Calculated properties

| compound | space group | theory | result | measured |
|---|---|---|---|---|
| CoAl₃O₆ | R3, no. 146 | HSE06 | theoretical min. direct gap 4.82 eV | - |
| Ta2O3(SeO4)2 | R-3m | HSE06 | theoretical min. direct gap 4.45 eV | - |
| Ga₂Se₃ | R3m, no. 160 | HSE06 | theoretical min. direct gap 1.96 eV | Ga2Se3 (α, sphalerite, F-43m): smallest direct gap 2.1 eV |
| MoSBr | F-43m, no. 216 | HSE06 | theoretical min. direct gap 1.80 eV | - |
| Tl₂FeGaS₄ | C2, no. 5 | HSE06 | theoretical min. direct gap 1.74 eV | - |
| LuZrF7 | P21 | HSE06 | theoretical min. direct gap 8.39 eV | - |
| zircon-type BiVO₄ | - | HSE06 | theoretical min. direct gap 3.74 eV | - |
| Ca(SCN)₂ | Immm, no. 71 | HSE06 | theoretical min. direct gap 3.70 eV | - |
| KC₄N₃ | R-3c, no. 167 | HSE06 | theoretical min. direct gap 5.09 eV | - |
| Ba2PbBrCl5 | Cm | HSE06 | theoretical min. direct gap 4.59 eV; theoretical band gap with SOC 3.76 eV | - |
| Pb2SeI2 | R-3m | HSE06 | theoretical min. direct gap 1.86 eV | - |
| ZnGeAs₂ | Pna2₁, no. 33 | HSE06 | theoretical min. direct gap 1.18 eV | ZnGeAs2 (chalcopyrite, I-42d): band gap 1.15 eV (at Γ) |
| BaBr₂ | Pbcm, no. 57 | HSE06 | theoretical min. direct gap 5.16 eV | - |
| Mg₂BeP₂ | P6₃/mmc, no. 194 | r2SCAN | theoretical min. direct gap 2.42 eV | - |
| CuZnGaTe3 | C2221 | HSE06 | theoretical min. direct gap 1.48 eV; theoretical density 5.73 g/cm^3; energy above the convex hull of competing phases 4 meV atom⁻¹ | - |
| ordered Sn₀.₅Ge₀.₅I₂ | P2/c, no. 13 | HSE06 | theoretical min. direct gap 1.93 eV; theoretical band gap with SOC 1.63 eV | - |